lead tantalum oxide (Pb3Ta2O8) (space group R-3m, rhombohedral) by LDA → calculated smallest direct gap 3.084 eV